Computed values

Crystal & Space group & System & Functional & Remark & Result \\
\hline
tetragonal BeAl$_{2}$SiAs$_{4}$ & I$\bar{4}$2m & - & PBEsol & - & cell volume per atom 21 A^3/atom \\
rhombohedral Ga$_{7}$P$_{3}$As$_{3}$Sb & R3m & - & HISS+SOC & - & calculated smallest valence-to-conduction band gap at the same k-point 0.651 eV \\
rhombohedral MgCdO$_{2}$ & R3m & - & PBEsol & - & Voigt–Reuss–Hill shear modulus 28.38 GPa; polycrystalline Young's modulus (Hill) 78.28 GPa; elastic stiffness coefficient c$_{11}$ 149.5 GPa; elastic stiffness coefficient c$_{12}$ 78.48 GPa; elastic stiffness coefficient c$_{13}$ 79.52 GPa \\
LiSr2CuO4 & P4/mmm & on the lattice of LiSr2AgO4 & PBEsol & doubtful: two programs disagree under PBEsol & lowest zone-center optical phonon frequency (negative if imaginary) 72.62 1/cm \\
Hg2Zn4S5Se & R3m & +2% biaxial strain in the (0001) plane, other dimensions held & Stillinger-Weber (force field) & - & E$_{strain}$ 10.07 meV atom⁻¹; mean in-plane normal stress in the tension-positive convention 3.579 GPa \\
orthorhombic MoCo$_{2}$ & Cmcm & at 5 GPa & r2SCAN & - & lowest zone-center optical phonon frequency (negative if imaginary) 126.8 1/cm \\
trigonal In$_{2}$AlSbAs$_{2}$ & P3m1 & - & PBEsol & - & Voigt–Reuss–Hill shear modulus 24.99 GPa; polycrystalline Young's modulus (Hill) 64.91 GPa; elastic stiffness coefficient c$_{11}$ 89.87 GPa; elastic stiffness coefficient c$_{12}$ 37.87 GPa; elastic stiffness coefficient c$_{13}$ 31.15 GPa; elastic stiffness coefficient c$_{33}$ 103.5 GPa \\
CaAg3Ga2 & Cmmm & - & MS2 & doubtful: it includes the strain energy of another functional's geometry & E$_{f}$ -0.3 eV per atom \\